First-principles data

optB88-vdW run on Cs3K2AuSb2 in R-3m, +2.4% biaxial strain in the (0001) plane finished: calculated band gap = 0.84 eV
TM run on Pd3Si2 in R-3m, under biaxial strain of +2.4% in the (0001) plane finished: calculated band gap = 0.00 eV
revPBE0+SOC run on Al5In2As4P3 in R3m finished: calculated band gap = 2.06 eV
PBEsol run on SnPb3Se4 in Cmmm finished: calculated band gap = 0.00 eV
LDA run on anticotunnite lithia finished: calculated band gap = 5.70 eV [measured: Li2O (Fm-3m): band gap = 8.0 eV (single crystal)]
HISS run on Be4CsP3 in P4/mmm, external pressure of 4 GPa finished: calculated band gap = 1.58 eV
r2SCAN+rVV10 run on Ca2Sb2O7 (calcium pyroantimonate) in P-1 finished: calculated band gap = 2.86 eV [measured: Ca2Sb2O7 (Imma): band gap = 3.6 eV (powder)]
DD-r2SCANH run on ordered ZnSe0.5S0.5 in P-4m2, superlattice period 4 + 4 finished: calculated band gap = 3.18 eV
HSE06 run on Au2IrZn3 in P4/mmm finished: calculated band gap = 0.00 eV
PBE0+SOC run on HgCd4Se2Te3 in R3m finished: calculated band gap = 1.00 eV
SOGGA run on delafossite CuYO2 in R-3m finished: calculated band gap = 2.57 eV [measured: CuYO2 (phase not stated): optical gap = 3.5 eV]
GW (G₀W₀@r2SCAN) run on ordered CdS0.8Te0.2 in P3m1 finished: calculated band gap = 0.64 eV [measured: CdS0.8Te0.2 (alloy, wurtzite, P63mc): optical gap = 2.0 eV (film, direct allowed transition, optical transmission)]